First-principles data

Al$_{2}$Zn$_{2}$Ca [#129]
functional: r²SCAN+D3(BJ)
volume: 19 Å³/atom

Hg$_{3}$Cd$_{2}$S$_{2}$Te$_{3}$ [#8]
functional: r2SCAN
volume: 31 Å³/atom

CuPt$_{3}$Co$_{2}$ [#123]
functional: SevenNet-0 (machine-learned potential)
volume: 14 Å³/atom

Pt$_{4}$CoFe$_{5}$ [#47]
functional: r2SCAN
volume: 13 Å³/atom